Calculated properties

Compound  Space group  Functional  CBM effective mass [mₑ]
Pb₂SnHfO₆  P4/mmm  BLYP  0.29